Simulation summary

kyanite-type Al2GeO5 in P-1; HSE06 hybrid DFT; net spin moment 0.00 μ_B/atom
Au4Ge5P3 in P1; r2SCAN meta-GGA; net spin moment 0.00 μ_B/atom
BaHf6Ta2Sb4S24 in P-31m; r2SCAN meta-GGA; net spin moment 0.00 μ_B/atom
Ca3NaO6Sb in R-3c; r2SCAN meta-GGA; net spin moment 0.00 μ_B/atom
BaCuGaO3SeSr in P4/nmm; r2SCAN+rVV10; net spin moment 0.00 μ_B/atom
AlMn9 in P21; r2SCAN meta-GGA (remark: the magnetic order is undecided); net spin moment 0.00 μ_B/atom
BaZr12C9O6 in P4/mmm; r2SCAN meta-GGA; net spin moment 0.00 μ_B/atom
GeO6PtSr2 in R-3; r2SCAN meta-GGA; net spin moment 0.00 μ_B/atom
CaCeNb2O8 in C2; r2SCAN meta-GGA; net spin moment 0.00 μ_B/atom
CoFe2Sn in Cmcm; r2SCAN meta-GGA; net spin moment 1.84 μ_B/atom
Cu6F42HfMnSb6 in R-3; r2SCANh (remark: the magnetic order is undecided); net spin moment 0.09 μ_B/atom
AlCu2InS3Se in P1; r2SCAN meta-GGA; net spin moment 0.00 μ_B/atom